DFT results

At the r2SCAN+rVV10 level, BaZnBiAs (I4/mmm) shows an electrons per atom (filled shells, Ba 5p) of 6.0, a band centre from the Fermi level (filled shells, Ba 5p) of -13.99 eV, an electrons per atom (filled shells, Zn 3d) of 10, a band centre from the Fermi level (filled shells, Zn 3d) of -7.96 eV, an electrons per atom (filled shells, Bi 6s) of 1.8 and a band centre from the Fermi level (filled shells, Bi 6s) of -10.54 eV.